Calculated properties

formula & system & method & remark & result \\
\hline
interstitial F in a-InGaZnO$_4$ at a reduced density of 5.53 g/cm³ & charge -1, as a fluoride ion, with F bonded to Zn at 1.92 Å, Zn at 2.02 Å, In at 2.39 Å & DFT (r2SCAN) & a learned potential made the glass & highest harmonic wavenumber of the defect with the host atoms frozen 432 1/cm; net Bader charge of that fluorine atom -0.79 e \\
O-site F dopant in amorphous InGaZnO (In/Ga/Zn = 4/2/3) & charge +1, as a fluoride ion, with F bonded to In at 2.16 Å, In at 2.26 Å, In at 2.28 Å & DFT (r2SCAN) & a learned potential made the glass & highest harmonic wavenumber of the defect with the host atoms frozen 386 1/cm; net Bader charge of that fluorine atom -0.80 e \\
interstitial F in amorphous In-Ga-Zn oxide (In:Ga:Zn = 1:4:1) & charge -1, as a fluoride ion, with F bonded to Ga at 1.91 Å, In at 2.20 Å & DFT (r2SCAN) & a learned potential made the glass & highest harmonic wavenumber of the defect with the host atoms frozen 433 1/cm; net Bader charge of that fluorine atom -0.80 e \\
O_i defect in amorphous In-Zn oxide, cation ratio In:Zn = 1:2 & charge -2, as an oxide ion, with O bonded to Zn at 2.05 Å, In at 2.05 Å, Zn at 2.06 Å, In at 2.19 Å & DFT (r2SCAN) & a learned potential made the glass & highest harmonic wavenumber of the defect with the host atoms frozen 548 1/cm; net Bader charge of that oxygen atom -1.27 e \\
interstitial F in amorphous In-Ga-Zn-O with an In:Ga:Zn atomic ratio of 1:2:1 & charge -1, as a fluoride ion, with F bonded to Ga at 1.90 Å, Ga at 2.10 Å & DFT (r2SCAN) & a learned potential made the glass & highest harmonic wavenumber of the defect with the host atoms frozen 429 1/cm; net Bader charge of that fluorine atom -0.79 e \\